When the La-Ce-Li-Sn compound LaCeLi$_2$Sn$_2$ (P$\bar{6}$m2, no. 187) (using the LaCeCu$_2$Sn$_2$ cell parameters) is calculated with r²SCAN, the net magnetic moment μ is 0.17 μB/atom.

When gadolinium lanthanum ruthenium silicide (GdLaRu$_4$Si$_4$) (Cmmm, no. 65) is calculated with revPBE, the net magnetic moment μ is 0.72 μB/atom.